Computed values

Within r²SCAN, an O vacancy with Mg in place of Hf beside it near the interface of monoclinic HfO2(001) on amorphous SiO2 (0.2 Å into the monoclinic HfO2 from interface 1) (remark: one site in one model; a metastable level in HSE06; the same calculation in HSE06 missed its lab check) is found to have an Et − EV (-1/-2, m-HfO2) of 3.07 eV.